Calculated properties

With RPBE//r²SCAN+rVV10, we obtain for the reaction O-H* + Hf(NEtMe)4 → O-Hf(NEtMe)3* + HNEtMe (first ligand exchange) on α-cristobalite SiO₂(101) with 4.9 single Si-OH groups per nm² (slab model with a 1.63 nm² lateral cell) (remark: r2SCAN+rVV10 missed its lab check on barriers; a barrierless path may exist; a lower path may exist) an Ea from the adsorbed state of 0.13 eV and a saddle-point energy relative to the separated reactants of 0.64 eV.
With r²SCAN, we obtain for GaPtLi₂ [F4̄3m, No. 216] (remark: not checked against measurements) an electron-phonon coupling parameter of 0.433, an electron–phonon transport coupling parameter of 0.442 and an ωln (log-averaged phonon frequency) of 13.1 meV.